Computed values

compound, symmetry, method, calculated energy band gap [eV]
LaPdSn2, "P4/nmm, #129", LDA (VWN), 0.00
Cl5H6SeSn2Ta, "Cmc2_1, #36", HSE06+D3, 3.43